According to PBE0-D3(BJ), the gas-phase reaction ZrBr3 → ZrBr2 + Br has a Zr-Br distance to the leaving ligand in the reactant of 2.473 Å, a total Wiberg-Mayer bond order to the leaving ligand of 1.07, a relaxed force constant of the bond that breaks of 201 N/m, a Bader charge on the leaving ligand in the reactant of -0.60 e and an electronic dissociation energy to unrelaxed fragments of 462 kJ/mol.